DFT results

Q: What does r²SCAN+rVV10 give for wurtzite AlN with Y on 25% of the cation sites (stress-free, one quasi-random Al36Y12N48 cell, uniform polarization reversal through the layered hexagonal structure)?
A: The half of the polarisation reversal 2P_s along the c-axis is 112.2 μC/cm2, the mean anion–cation relative displacement is 1.120 Å and the effective charge of an anion over its travel is -2.99 e.

Q: What does optB88-vdW//rev-vdW-DF2 give for an adlayer of SiH3 on the Si-terminated (111) surface of C54 TiSi2 (A = 1.36 nm²) (remark: not checked against measurements; lies above a mixture of thinner and denser layers in rev-vdW-DF2)?
A: The E_f per adsorbate at 5.9 nm⁻² (average, referenced to SiH4(g) and H2(g)) is -0.27 eV.

Task: estimate the HSE06 ΔSCF on r²SCAN geometries result for an In atom (with a share of the trapped electrons; neighbours O at 2.23, 2.25, 2.28 and 2.30 Å; nearest metal Zn at 3.10 Å; 1.66 Å from the defect) at an O vacancy holding one H (charge -1; as H on metal; the missing O was bonded to 3 In and 1 Zn; nearest metals In at 1.7 Å, In at 2.1 Å, In at 2.5 Å, In at 2.7 Å and Zn at 3.7 Å) in amorphous phase of In-Ga-Zn-O with 3:1:2 cation stoichiometry (remark: not checked against measurements; a learned potential made the glass; it may ionize in a larger cell; metals trap two of the electrons, and in HSE06 such forms are almost never as stable as charge +1; without the cell's charged background, about 0.2 eV higher per unit of positive charge).
Answer: In 3d chemical shift in binding energy, referenced to the average of all In sites in the defect-free film -0.53 eV

Q: What does r²SCAN+rVV10//rev-vdW-DF2 give for AlH3(N(CH3)3) adsorbed on Al-terminated θ-CuAl2(001) (remark: the same calculation in rev-vdW-DF2 missed its lab check)?
A: The adsorption energy E_ads (negative = bound) is -2.00 eV and the ΔE_form (ref. Al(s), CH4(g), NH3(g), H2(g)) is 0.93 eV.

Q: What does LAK on r²SCAN geometries give for an O atom (bonded to 2 In and 1 Ga at 1.81 to 2.50 Å) in amorphous phase of In-Ga-Zn-O with 2:2:1 cation stoichiometry (defect-free, melt-quenched sample 3) (remark: such values missed their lab check; a learned potential made the glass)?
A: The NQCC C_Q for ¹⁷O is 5.28 MHz.

Task: estimate the HSE06 on r²SCAN geometries result for an O atom (bonded to 3 In and 1 Ga; 3.87 Å from the defect) at an O vacancy (charge +2; the missing O was bonded to 2 In, 1 Ga and 1 Zn; nearest metals Zn at 2.0 Å, In at 2.4 Å, Ga at 2.6 Å, In at 2.8 Å and Zn at 3.2 Å) in amorphous InGaZnO4 (cooled at 3 K/ps) (remark: such values missed their lab check; a learned potential made the glass).
Answer: NQCC C_Q for ¹⁷O -2.90 MHz

Task: estimate the r²SCAN+rVV10 + spin-orbit coupling result for N-for-Se substitution in a suspended 2H Janus WSSe monolayer (remark: such values missed their lab check).
Answer: trap level E_t − E_v (+/0) -0.36 eV, trap depth E_c − E_t (+/0) 1.94 eV, (+1/0) charge transition level relative to the vacuum level -5.79 eV, trap level E_t − E_v (0/-) 0.58 eV, trap depth E_c − E_t (0/-) 1.00 eV and (0/-1) charge transition level relative to the vacuum level -4.85 eV

Q: What does r²SCAN + Boltzmann transport with a constant relaxation time give for CaCu2Si2 in I4/mmm (r2SCAN structure) (remark: this method missed its lab check on Hall coefficients for a constant mean free path)?
A: The ordinary low-field Hall coefficient R_H for B ∥ a at 295 K (negative for electrons) is 0.262 ×10⁻¹⁰ m³/C, the low-field ordinary Hall coefficient R_H at 295 K for B ∥ c is -0.606 ×10⁻¹⁰ m³/C and the ordinary R_H at 295 K (low-field limit, directional average, negative if electron-like) is -0.027 ×10⁻¹⁰ m³/C.